DFT results

HSE06 run on anatase TiO2 (space group I41/amd), -1.5% uniaxial strain along [100], other dimensions held (remark: doubtful: two programs disagree under PBEsol) finished: reflectance at 589 nm = 14.93 %, extinction coefficient k at 193 nm = 1.201
GLLB-SC run on Rb2TeCl4Br2 (space group I4/mmm), uniaxial [110] strain of -1.6% finished: harmonic mean of the directional hole effective masses = 1.597 m0
rev-vdW-DF2 run on WTa3Te8 (space group P-6m2), at 2 GPa finished: average DOS within approximately ±0.4 eV of the Fermi level = 0.604 states/eV per atom
MACE-MPA-0 (machine-learned potential) run on MnRhAgSn (space group F-43m) finished: formation energy = -0.11 eV atom⁻¹